According to DFT-r2SCAN, K2SrCu intermetallic (No. 63) has a magnetic moment of 0.00 μB per atom.
At the r2SCAN+rVV10 level, zinc telluride (No. 164) shows a magnetic moment of 0.00 μB per atom.
According to r2SCAN+D4, tetragonal germanium disulfide (No. 122) has a magnetic moment of 0.00 μB per atom.
According to r2SCAN+rVV10, the sodium indium hafnium bromide NaInHfBr6 (No. 146) has a magnetic moment of 0.00 μB per atom.
According to r2SCAN+rVV10, LaBiO2Se (No. 123) has a magnetic moment of 0.00 μB per atom.
According to r2SCAN+rVV10, the cesium palladium fluoride Cs3PdF5 (No. 63) has a magnetic moment of 0.00 μB per atom.
According to optB86b-vdW, rhombohedral lanthanum oxyfluoride (No. 166) has a magnetic moment of 0.00 μB per atom.
At the r2SCAN+rVV10 level, the cesium mercury chloride CsHgCl3 (No. 127) shows a magnetic moment of 0.00 μB per atom.
At the DFT-r2SCAN level, KCrSe (P4/nmm) shows a magnetic moment of 0.00 μB per atom.
According to DFT-r2SCAN, the scandium titanium iron silicide ScTi3Fe8Si4 (No. 221) (remark: the magnetic order is undecided) has a magnetic moment of 0.04 μB per atom.
According to DFT-r2SCAN, CsAg2HS2 (No. 156) has a magnetic moment of 0.00 μB per atom.
At the DFT-PBEsol level, the calcium magnesium boride CaMg3B4 (No. 187) shows a magnetic moment of 0.00 μB per atom.